{"formula": "InGaZnO4 (IGZO)", "sg": "P2/m", "case": "Hf_{In}-Vac_{O} pair, with its cations ordered, on the In site with 6 O neighbours at a mean 2.19 Å and the O site with 3 In + 1 Zn neighbours at a mean 2.12 Å, net spin 1 μB at charge +2 and 0 μB at charge +1, in a metastable form at charge +2", "xc": "HISS", "remark": "one charge is never the lowest (negative U); the pair isn't bound at some charges; such values missed their lab check", "vertical photoionization energy (electron release from charge +1) [eV]": 2.56, "vertical emission energy if radiative (hole capture at charge +1) [eV]": 1.48}